* interstitial O near the interface of SiO2 on Si3N4, 3.0 Å into the amorphous SiO2 from interface 1, bonded to 2 Si at charge 0, bonded to 2 Si at charge -2: r2SCAN meta-GGA (remark: one site in one model; a metastable level in HSE06; not converged with the cell's size; its depth differs with its charge; the same calculation in HSE06 missed its lab check) defect level (-1/-2) above EV of a-Si₃N₄ 0.93 eV
* nitrogen vacancy near the a-Al₂O₃/a-Si₃N₄ interface, 4.1 Å into the amorphous Si3N4 from interface 2, at a site bonded to 2 Si: HISS (remark: one site in one model; the glass itself may hold the carrier; its rebonding leaves an atom further out short of a bond; not converged with the cell's size; the same calculation in HSE06 missed its lab check) defect level (+3/+1) above EV of a-Si₃N₄ 0.77 eV